Q: What does DFT (PBEsol) give for hexagonal SrMgGa₄ [P6̄m2, No. 187]?
A: The bulk modulus B is 51 GPa.

Q: What does rev-vdW-DF2 give for tetragonal Ba₂Sb [I4/mmm, No. 139]?
A: The volume is 44 Å³/atom.

Task: estimate the PBEsol+DMFT result for orthorhombic HfNiPtPd [Pmmm, No. 47].
Answer: largest long-lived d-shell local moment in the paramagnetic state 0.024 μB, max. instantaneous d moment 1.000 μB and mass enhancement factor 1.120

Q: What does HSE06 hybrid DFT give for tetragonal Mg₄As₂O [I4/mmm, No. 139]?
A: The volume is 16 Å³/atom.

Q: What does r²SCAN+rVV10 give for monoclinic PoCl [C2/m, No. 12] (+2.25% (001) biaxial strain)?
A: The volume is 31 Å³/atom.

Task: estimate the PET-MAD-S 1.6 (machine-learned potential) result for orthorhombic WIn₂AsO₈ [Cmmm, No. 65].
Answer: bulk modulus B 137 GPa

Task: estimate the r²SCAN+D3(BJ) result for monoclinic Sn₂Pt₂S₄TeSe₃ [Cm, No. 8].
Answer: formation energy -0.5 eV/atom

Task: estimate the PBEsol+SOC result for rhombohedral Y₂RuCo₃ [R3̄m, No. 166].
Answer: electronic density of states near the Fermi level (within about 0.2 eV) 1.272 states/eV per atom, highest spin magnetic moment among all atomic sites 0.968 μB and max. abs. orbital moment on a single atom 0.080 μB

Task: estimate the DFT (PBEsol) result for AlIn3Sb2Bi2 [Fmm2].
Answer: bulk modulus B 41 GPa

Task: estimate the r2SCAN meta-GGA result for triclinic In₂AlGaB₂N₆ [P1, No. 1] (at 4.5 GPa).
Answer: cell parameter a 5.191 angstrom, length of lattice vector b 5.277 angstrom, lattice parameter c 5.518 angstrom, calculated density 5.508 g/cc, average nearest-neighbor distance 1.625 angstrom and shortest center-to-vertex distance in the Al coordination polyhedron 1.819 angstrom

Task: estimate the DFT-LDA result for orthorhombic Pb₄Se₂STe [Cmmm, No. 65].
Answer: volume 28 Å³/atom

Task: estimate the r2SCAN meta-GGA result for orthorhombic Cd₅Hg₂S₆Se [Imm2, No. 44] (+2% axial strain along [100] at fixed cross-section).
Answer: E_strained − E_unstrained 2.770 meV atom⁻¹ and longitudinal stress in uniaxial tension (+) or compression (−) 1.688 GPa